formula  symmetry  case  functional  remark  result
binding of C2H5NO2 to [B(C2H4NO2)(OH)2] in water to give [B(C2H4NO2)(C2H5NO2)(OH)2]  -  ligand, in any protonation state: glycinate  r2SCAN-D4/SMD//B3LYP-D4 with no outer waters  not checked against measurements, and ωB97M-V/SMD's mean absolute error on binding constants is 9.3 log units  decadic logarithm of Keq at 25 °C -4.4
w-AlN  -  nearest-neighbor Hf_Al–H_i pair, charge -1, spin 1/2, about C1 symmetry, nucleus: Al with 4 N at 1.88 to 1.95 Å, 3.01 Å from the atom with the most spin  HSE  the isotropic part lacks core polarization  smallest-magnitude principal component of A(²⁷Al) -7.38 MHz; intermediate-magnitude principal value of the ²⁷Al hyperfine tensor -7.54 MHz; largest-magnitude principal component of A(²⁷Al) 19.8 MHz
non-crystalline In–Ga–Zn oxide with [In]:[Ga]:[Zn] = 1:3:6  -  Ga atom (bonded to 4 O; 2.89 Å from the defect) at interstitial H (charge -1; as H on metal; nearest metals Zn at 1.6 Å, Zn at 1.7 Å, Zn at 2.8 Å, Zn at 2.8 Å and Ga at 2.9 Å)  r²SCAN  not checked against measurements; a learned potential made the glass; usually not the lowest form at this charge; includes a lasting rearrangement of the glass; without the cell's charged background, about 0.2 eV higher per unit of positive charge; with the core hole its sign may differ  Ga 1s BE shift (initial state only) vs. mean Ga BE of the defect-free film -0.25 eV; initial-state contribution to the Ga 1s binding energy shift, referenced to the same atom with no defect present -0.05 eV
wurtzite ZnO  P63mc  point defect Cr_Zn, total magnetic moment 2 μB for q = +2 and 3 μB for q = +1  DD-r2SCAN  such values missed their lab check  vertical emission energy for radiative capture of an electron by the defect in charge state +2 0.31 eV; vertical photoionization energy for electron emission from charge state +1 3.00 eV; vertical optical emission energy, defect to valence band, charge +1 before capture 0.35 eV; vertical optical transition energy for hole ionization at q = +2 3.04 eV
rock salt-type AlN:Mg,Sn (25% Mg, 25% Sn, relative to all cations)  -  relaxed lattice parameters and positions (zero stress), one Al24Mg12Sn12N48 SQS, no configurational averaging  r²SCAN  the same calculation in HSE06 missed its lab check  calculated electronic band gap (counting any defect levels) 3.22 eV
the reaction SiH2I2* → SiH2I* + I* on Ni/Si-terminated NiSi(111) precovered with 8.6 CO per nm²  -  1.16 nm² cell  optB88-vdW//rev-vdW-DF2  not checked against measurements; the surface itself rearranges; it may split as it lands; the layer rearranges into a higher form than its reference, and a lower one may exist  ΔE of reaction with adsorbates at infinite separation -0.34 eV
bare Ge(001)-2×1  -  band of the wag of PH2 bonded to Ge (one mode per cell) at the reacting site after the step PH3(g) → PH2* + H* (at the two atoms of one dimer (bare Ge and bare Ge)), supercell cross-section 2.6 nm²  rev-vdW-DF2  the product may have lower forms  harmonic vibrational frequency 615 cm⁻¹
initially clean buckled-dimer Si(100)-p(2×2) with 13.5 F atoms added per nm²  -  one impact of a neutral 75 eV Ar atom, incidence angle 0° from the normal, aiming point displaced 0.1 Å from the centre of the widest gap between the outermost atoms, closest approach of the incident line 1.44 Å to F 0.5 Å down and 0.89 Å to Si 3.5 Å down from the top, substrate temperature 0 K, depths taken below the uppermost host atom, with negative values above it  r2SCAN molecular dynamics  one trajectory, not a mean  Ek(slab) after 0.7 fs 0.00 eV; Ek(slab) after 4.1 fs 0.00 eV; Ek(slab) after 7.5 fs 0.00 eV; Ek(slab) after 10.9 fs 0.02 eV; Ek(slab) after 14.4 fs 0.32 eV; Ek(slab) after 17.9 fs 2.18 eV
bixbyite In2O3  Ia-3  C on O's site next to F on O's site, charge 0, spin 1/2, about C1 symmetry, nucleus: In with 1 C at 2.11 Å and 4 O at 2.14 to 2.28 Å, 2.11 Å from the atom with the most spin  HSE  this charge is never the stable one; the isotropic part lacks core polarization  ¹¹⁵In hyperfine A-tensor eigenvalue with the smallest absolute value -230 MHz; ¹¹⁵In A-tensor principal component (middle in magnitude) -258 MHz; ¹¹⁵In HFC tensor principal value of greatest magnitude -261 MHz
rocksalt MgO  -  nearest-neighbor Li_Mg–Na_Mg pair, most favourable atomic arrangement for each defect charge  HSEsol  not checked against measurements  defect relaxation volume for q = 0 5.8 Å3
scandium aluminum nitride (ScAl7N8)  Cm  point defect Sr_Al, ordered compound, not a random alloy, Wyckoff site 2a, 4 × N at d_avg = 1.91 Å  r²SCAN  this charge state isn't settled  strontium Bader net charge at a total defect charge of +2 1.46 e; strontium Bader net charge at a total defect charge of +1 1.43 e
glassy Hf2Si2O5N2  -  reaction Si-O + H2 → Si-H + H-O of one molecule with one Si-O bond, for one 1.66 Å bond taken as typical, between an attacked Si with 2 O and 2 N nearest neighbours and a leaving O with 1 Si and 2 Hf at 92° and 97° to the bond  r2SCAN on r2SCAN+rVV10 geometries  not checked against measurements; a learned potential made the glass; the search is unsure in glasses with a metal  reactant complex energy with respect to the isolated molecule and the empty glass 1.04 eV